Simulation summary

Q: What does r2SCAN give for Zr6AuSn2 (space group P31m, trigonal)?
A: The lattice constant a is 7.934 Å and the cell length c is 3.706 Å.

Q: What does SOGGA give for YPd6Zn5 (space group Cmmm, orthorhombic) (remark: doubtful: it includes the strain energy of another functional's geometry)?
A: The ΔHf is -0.59 eV per atom.

Q: What does HSE06 give for the V_Y× defect in LaYO3 (space group P-6m2, hexagonal) (45-atom supercell, referenced to the pure elements) (remark: doubtful: it includes the strain energy of another functional's geometry)?
A: The E_f is 14.19 eV.

Q: What does HSE06 give for the (11-20) SrZnBiH surface (space group P3m1, trigonal) (film 6.7 angstroms in thickness)?
A: The calculated minimum direct energy gap is 1.830 eV.